First-principles data

| crystal | theory | remark | W-C bond length in the transition state (breaking bond) [Å] | magnitude of the imaginary vibrational wavenumber at the saddle point, slab kept rigid [cm^-1] | net Bader charge of the adsorbate at the transition state [e] | ΔZPE‡ (forward) [eV] |
|---|---|---|---|---|---|---|
| formation of W(N(CH₃)₂)* and (CH₃)₃CN* from the adsorbed W((CH₃)₃CN)(N(CH₃)₂) complex on W(110) | rev-vdW-DF2 | an earlier saddle may be higher; the saddle is mainly another motion than the bond's breaking | 2.60 | 67 | -0.96 | -0.03 |